{"compound": "Ag2HgSiOTe3", "space_group": "Cm", "method": "MACE-MPA-0 (machine-learned potential)", "atomic volume [Å³/atom]": 29.7}